First-principles data

At the PBEsol level, a Mg dopant on an Al site (site 1 of 2) in Al1 B1 N2 [P3m1] (1 in every 8, with -2% equibiaxial strain parallel to (0001) in the ordered crystal's frame) (remark: doubtful) shows a total magnetic moment per cell of 0.242 Bohr magnetons and a largest atomic spin magnetic moment of 0.055 Bohr magnetons.